First-principles data

With rev-vdW-DF2, we obtain for a Hf-for-vanadium substitution (Hf_V) in intermetallic VMo7 (R-3m) (1-in-4 replacement) (remark: doubtful: it includes the strain energy of another functional's geometry) a substitution energy of 0.0 eV.